Simulation summary

Formula; Case; Method; ⟨r(Ba–O_phosphoryl)⟩ [Å]; Mean bond length ⟨Ba–O_w⟩ [Å]; Number of H-bonds donated to outer-shell waters; Number of hydrogen bonds accepted from outer-sphere water molecules
aqueous [Ba(C2H4O7P2)(H2O)4]²⁻ ion; "capped trigonal prismatic, singlet, ligand bound by 3 phosphoryl O, protonated at alcohol O; ligand, in any protonation state: 1-hydroxyethane-1,1-diphosphonate"; B3LYP-D4/C-PCM with 12 explicit outer waters; 2.751; 2.834; 3; 10